DFT results

scalar-relativistic MP2 run on isolated neutral He–Fe atom pair, lowest-energy state found, with respect to the isolated atoms (remark: not checked against measurements) finished: interaction potential at an internuclear distance of 2 Å = 0.633 eV, interaction potential at an internuclear distance of 2.2 Å = 0.505 eV, interaction potential at an internuclear distance of 2.4 Å = 0.299 eV, interaction potential at an internuclear distance of 2.6 Å = 0.185 eV, interaction potential at an internuclear distance of 2.8 Å = 0.111 eV, interaction potential at an internuclear distance of 3 Å = 0.064 eV
r²SCAN+rVV10//rev-vdW-DF2 run on the reaction CH2CH* → CH2* + CH* on Mo(321) (remark: the same calculation in rev-vdW-DF2 missed its lab check; the barrier may be too low, as DFT didn't follow the whole path) finished: activation barrier relative to the adsorbed reactant = 0.85 eV
one-shot HSE06 on r²SCAN+rVV10 orbitals and geometries run on free-standing (101) slab of tetragonal (P42/nmc) HfO₂ with 6 cation layers, indexed with a = 3.6 Å, b = 3.6 Å, c = 5.2 Å, clean slab, 2 Hf replaced by Sc in the middle layers, with 1 O vacancy, per 45 Å² cell (remark: not checked against measurements; includes the doped film's leaving its phase; the k-mesh can miss a band edge) finished: ionization energy of the surface with the higher vacuum level = 7.47 eV, ionization energy of the surface with the lower vacuum level = 7.25 eV, electron affinity of the surface with the higher vacuum level = 1.96 eV, electron affinity χ at the face with the lower vacuum level = 1.74 eV, calculated electronic band gap (counting any surface states) = 5.51 eV
optB88-vdW//rev-vdW-DF2 run on reaction Ir(acac)2* + O* → Ir(acac)* + CH3C(O)2CHC(CH3)O* on Ir(111), acac: acetylacetonate (remark: this method puts whole depositions too far uphill) finished: energy of reaction with all species adsorbed separately = 0.17 eV
ωB97M-V/SMD//B3LYP-D4 run on the aqueous cleavage of the Si-N bond of Si(NH2)3-NHSiH3 (a cluster model of silicon nitride) by NH2OH (by its O), 3 further explicit waters, etchant at 1 mol/L, associative path (remark: this method missed its lab check) finished: ΔG of the reactant complex vs. separated reactants (25 °C) = 14.9 kJ mol⁻¹, free energy of TS1 (Si–O formation with H transfer) relative to the isolated reactants at 25 °C = 71.0 kJ mol⁻¹, free-energy difference at 25 °C (first intermediate, an adduct, minus separated reactants) = 0.8 kJ mol⁻¹, ΔG of the second intermediate vs. separated reactants (adduct, 25 °C) = 54.8 kJ mol⁻¹, ΔG‡ for Si-N cleavage with H transfer via TS3 measured from the separated reactants at 25 °C = 60.5 kJ mol⁻¹, Gibbs free energy change from the separated reactants to the product complex at 25 °C = -24.9 kJ mol⁻¹
DFT-r2SCAN run on V_O near the interface of SiO₂ and Si₃N₄, with SiO₂ on top, 0.2 Å into a-Si₃N₄ from interface 1, 2 Si neighbors, EF = E_VBM(a-Si₃N₄), O₂ molecule reference (remark: one site in one model; not checked against measurements) finished: formation energy (q = 0) = 5.33 eV
LAK on r²SCAN geometries run on a-InZnO (In:Zn = 5:1), In atom (bonded to 5 O; 2.71 Å from the defect) at interstitial H (charge -1; as a hydroxyl; nearest metals Zn at 2.4 Å, Zn at 2.5 Å, In at 2.7 Å, In at 2.7 Å and In at 3.5 Å) (remark: such values missed their lab check, which had only other elements; a learned potential made the glass; it may ionize in a larger cell; metals trap two of the electrons, and in HSE06 such forms are almost never as stable as charge +1; includes a lasting rearrangement of the glass) finished: ¹¹⁵In NQCC (C_Q) = -348 MHz
RPBE//rev-vdW-DF2 run on reaction Rh(cod)(Cp)* → Rh(cyclo[CH2CH2CHCHCH2CHCHCH])(Cp)* + H* on Rh(111) precovered with 10.2 H per nm², 1.57 nm² cell, cod: 1,5-cyclooctadiene (remark: any barrier to entering the layer is left out) finished: apparent activation energy relative to the gas-phase reactant = 1.11 eV
HSE06 + Boltzmann transport with a constant relaxation time run on cubic Li₂MgPb [No. 225], r2SCAN-optimized geometry (remark: the same calculation in r2SCAN missed its lab check on Hall coefficients for a constant mean free path; the mean Hall coefficient's sign depends on the scattering that is assumed) finished: low-field Hall coefficient R0 at T = 295 K = -1.96 ×10⁻¹⁰ m³/C
HSE06 on r²SCAN geometries run on InGaZnO₄ (amorphous, quench rate = 3 K/ps), In atom (bonded to 5 O; 3.87 Å from the defect) at interstitial H (charge +1; as a hydroxyl; nearest metals Zn at 2.3 Å, In at 2.7 Å, In at 2.7 Å, In at 2.8 Å and Zn at 3.0 Å) (remark: such values missed their lab check, which had only other elements; a learned potential made the glass) finished: ¹¹⁵In NQCC (C_Q) = -341 MHz
DFT-HSE06 run on amorphous In-Ga-Zn oxide (In:Ga:Zn = 2:1:1), O vacancy (charge +1; the missing O was bonded to 2 In and 2 Zn; nearest metals In at 2.1 Å, Zn at 2.2 Å, In at 2.3 Å, Zn at 2.5 Å and Zn at 3.5 Å) (remark: not checked against measurements; a learned potential made the glass; it may ionize in a larger cell) finished: energy with respect to the mean of the two adjacent charge states (positive means this state is never stable) = 1.23 eV
transition-state theory on rev-vdW-DF2//r²SCAN+rVV10 run on clean ruthenium (0001) surface, reaction Ru(tmm)(CO)3 → Ru(tmm)(CO)2* + CO* (Ru(tmm)(CO)3 = tricarbonyl(trimethylenemethane)ruthenium) at a full inhibitor layer of pyridine (bound by pyridine → pyridine*; 2.5 per nm²), less one molecule per cell,, at a gas pressure of 10 Pa, in a 1.57 nm² simulation cell (remark: not checked against measurements; with estimated vibrations) finished: log10 of the site-normalized net reaction rate in s⁻¹ at 150 °C, with competing channels neglected = 4.2, log10 of the site-normalized net reaction rate in s⁻¹ at 250 °C, with competing channels neglected = 4.2, log10 of the site-normalized net reaction rate in s⁻¹ at 350 °C, with competing channels neglected = 4.1
DFT-r2SCAN run on SiC [P63mc], 4H polytype, in hydrostatic tension (remark: not checked against measurements) finished: theoretical isotropic tensile strength σth (first peak in true stress) = 40.1 GPa, average engineering linear strain at the stress maximum = 16 %, theoretical strength σth as a fraction of the triaxial elastic modulus 3B = 0.059
r²SCAN-D4//ωB97X-D3(BJ) run on dipolar dissociation (DD) channel e⁻ + MoH₂ → H⁻ + [MoH]⁺ + e⁻ (gas phase) (remark: not checked against measurements) finished: thermodynamic threshold (T = 0 K) = 9.61 eV
r²SCAN ΔSCF run on am-Ga₂O₃, O atom (neighbours Ga at 1.87 Å (which has 4 O), Ga at 1.91 Å (4 O), Ga at 1.93 Å (5 O); 2.3 Å from the defect) at an O vacancy (charge +2; the missing O was bonded to 3 Ga; nearest metals Ga at 2.0 Å, Ga at 2.1 Å, Ga at 2.7 Å, Ga at 3.0 Å and Ga at 3.0 Å) (remark: not checked against measurements; a learned potential made the glass; without the cell's charged background, about 0.2 eV higher per unit of positive charge) finished: O 1s binding energy relative to the average for oxygen in the defect-free film = 0.71 eV
scalar-relativistic r²SCAN run on isolated neutral Ne–Br atom pair, lowest-energy electronic solution found finished: HOMO energy at 1.6 Å = -5.16 eV, HOMO energy at 1.8 Å = -6.67 eV, HOMO energy at 2 Å = -7.33 eV, HOMO energy at 2.2 Å = -7.48 eV, HOMO energy at 2.4 Å = -7.58 eV, HOMO energy at 2.6 Å = -7.65 eV
HSE06 (partly with r²SCAN force constants) + T-matrix and Boltzmann transport run on cubic boron nitride [No. 216], phosphorus interstitial, charge state +3, free-carrier scattering neglected (remark: the same calculation in r2SCAN missed its lab check on dopants that give free carriers; the defect's scattering is probably a little low; from a small supercell, whose images affect the defect strongly) finished: defect density required to reduce the lattice thermal conductivity by 10% at 300 K = 2.9e+18 cm⁻³, defect density required to reduce the lattice thermal conductivity by 50% at 300 K = 4.3e+19 cm⁻³
RPBE//rev-vdW-DF2 run on CH₂NC on Si-terminated NiSi₂(111) (remark: the same calculation in rev-vdW-DF2 missed its lab check) finished: formation energy (gas-phase references: CH₄, NH₃, H₂) = 4.46 eV
B2GP-PLYP-D3(BJ)//ωB97X-D3(BJ) run on C₂H⁺ + F + 2e⁻ channel in electron ionization of gaseous C₂HF, parent molecule: fluoroacetylene (remark: this method's mean absolute error is over its lab check's limit) finished: thermodynamic threshold (T = 0 K) = 17.11 eV
HSE06 ΔSCF on r²SCAN geometries run on a-InGaZnO (In:Ga:Zn = 10:1:1), In atom (neighbours O at 2.10, 2.13, 2.21, 2.23, 2.24 and 2.27 Å; nearest metal In at 3.19 Å), pristine structure from quench run 4 (remark: not checked against measurements; a learned potential made the glass) finished: In 3d binding energy relative to the average for indium in the defect-free film = -0.15 eV
transition-state theory on optB88-vdW//r²SCAN+rVV10 (no better than guessing on published processes) run on Cu(111) (clean) vs. a-SiO₂ (4.1 OH nm⁻²), initial uptake of methoxo(methyl)bis(methylcyclopentadienyl)hafnium after the inhibitor butanethiol (100 Pa; a layer with a one-molecule gap in each cell wherever it stays), P_prec = 10 Pa (remark: r2SCAN+rVV10 missed its lab check on sticking probabilities; first steps on ideal surfaces, not a film's selectivity; one patch of a glass that a learned potential made; the reference surface relaxed to a lower form; the slab has a lower form; this approach missed its lab check on selectivity; uptake on Cu(111) is rough) finished: log10 of the uptake rate ratio of Cu(111) to SiO₂ at 150 °C = -30.2
a collision-limit estimate on CCSD(T)//PBE0-D3(BJ) run on gas-phase reaction V(O)Me3 → V(O)Me2 + Me (remark: not checked against measurements) finished: upper limit of log10 k∞ (k∞ in s⁻¹) at 200 °C = -8.9, upper limit of log10 k∞ (k∞ in s⁻¹) at 300 °C = -4.1, upper limit of log10 k∞ (k∞ in s⁻¹) at 400 °C = -0.8
ωB97X-D3(BJ) run on gaseous GaF3(PMe3), name: trifluoro(trimethylphosphine)gallium finished: net Hirshfeld charge on the Ga atom = 0.51 e, Hirshfeld partial charge on each fluorine atom = -0.34 e, Hirshfeld charge on the trimethylphosphine ligand = 0.51 e
LDA on r²SCAN+rVV10 geometries run on the 180° domain wall on (11-20) in wurtzite AlP, the armchair inversion boundary, at +3% biaxial strain across the polar axis (remark: not checked against measurements) finished: domain wall formation energy per unit area = 192.5 mJ/m², barrier to domain-wall propagation by one step, whole wall moving together = 201.1 mJ/m²
HSE06 on r²SCAN geometries run on a-InGaZnO (In:Ga:Zn = 1:3:2), H atom (neighbours In at 1.80 Å (which has 4 O), Zn at 1.98 Å (5 O); nearest O at 2.50 and 2.56 Å) at interstitial H (charge -1; as H on metal; nearest metals In at 1.8 Å, Zn at 2.0 Å, In at 2.8 Å, Ga at 2.9 Å and Zn at 3.2 Å) (remark: such values missed their lab check, which had only other elements; a learned potential made the glass; usually not the lowest form at this charge) finished: ²H NMR quadrupolar coupling parameter C_Q = 0.045 MHz, electric field gradient asymmetry parameter = 0.48
ωB97M-V/C-PCM//B3LYP-D4 run on the aqueous oxidation of the Ge-Ge bond of Ge(GeH3)(OH)2-GeH3 (a cluster model of germanium) by HOCl, 3 further explicit waters, etchant at 1 mol/L, multistep oxidation (remark: this method missed its lab check) finished: ΔG of the reactant complex vs. separated reactants (25 °C) = 14.2 kJ mol⁻¹, ΔG(separated reactants → TS1) for Ge-O formation with 3 H transfers at 25 °C = 76.2 kJ mol⁻¹, ΔGIM relative to the sum of the isolated reactants (adduct intermediate, T = 25 °C) = 22.6 kJ mol⁻¹, Gibbs energy of the second transition state relative to the separated reactants (Ge-O forms, Ge-Ge breaks and O-Cl breaks, 25 °C) = 106.2 kJ/mol, Gibbs free energy change from the separated reactants to the product complex at 25 °C = -288.7 kJ mol⁻¹
PBE0-D3(BJ)//ωB97X-D3(BJ) run on the gas-phase dissociative ionization e⁻ + SiF3(OAc) → SiF3⁺ + OAc + 2 e⁻ (remark: not checked against measurements) finished: thermodynamic threshold (T = 0 K) = 14.30 eV
DD-PBE0 on HSE06 geometries run on c-silicon, yttrium interstitial, charge 0, spin 3/2, about Td symmetry, nucleus: Si with 4 Si at 2.33 to 2.50 Å and 1 Y at 2.84 Å, 2.84 Å from the atom with the most spin, mean of 6 alike (remark: the ground state is unsure; probably depends on the cell's size; the isotropic part lacks core polarization) finished: isotropic hyperfine constant a(²⁹Si) = 0.86 MHz, A_dip(²⁹Si) (A∥ = A_iso + 2A_dip) = -2.55 MHz
r²SCAN-D4/SMD//B3LYP-D4 run on the aqueous cleavage of the Si-O bond of Si(OSiH3)(CH3)2-OSiH3 (a cluster model of a low-k organosilicate) by water (helped by H3PO4), 3 further explicit waters, etchant at 1 mol/L, an alternative to the lowest path found, associative path (remark: this method missed its lab check) finished: largest free energy barrier at 25 °C measured from the reactants or any preceding minimum = 110.1 kJ mol⁻¹
DFT-r2SCAN run on m-zirconia, mercury at the zirconium position, total spin moment of 1 μB in the +1 charge state and 0 μB in the 0 charge state, with a metastable structure in the +1 charge state (remark: such barriers missed their lab check, and real ones can be far lower) finished: classical e⁻ capture barrier (CCD curve crossing, q_initial = +1) = 2.49 eV
r²SCAN+rVV10 on rescaled r²SCAN geometries run on cubic titanium carbide [No. 225], bound B–vacancy pair, with the vacancy on the C site,, vacancy creation plus B insertion beside 6 Ti, B₂H₆ dissociating to supply B and give off H₂, removed C at the pure element's chemical potential (remark: not checked against measurements) finished: heat of solution without zero-point correction = 1.37 eV, solution energy including r2SCAN zero-point energy = 1.04 eV
PBEsol ΔSCF on r²SCAN geometries run on wurtzite aluminum nitride, vanadium at the aluminum position, charge +2, atom: Al with 4 N at 1.87 to 1.98 Å, 3.1 Å from the defect (remark: such values missed their lab check, which had only other elements) finished: change in aluminum 2p binding energy from its perfect-crystal value = 1.11 eV